First-principles data

We ran DFT-r2SCAN on CaDy3Mn4Si4 in P4mm and found that its average volume per atom is 19 Å³/atom.
We ran DFT-r2SCAN on Mg3(BO3)2 in Pnnm and found that its ρ is 3.10 g cm⁻³, its energy above the lowest-energy combination of other phases is -11 meV atom⁻¹ and its E_coh is 6.03 eV atom⁻¹. In the lab, it shows a density of 3.1 g/cm³ (kotoite, natural mineral).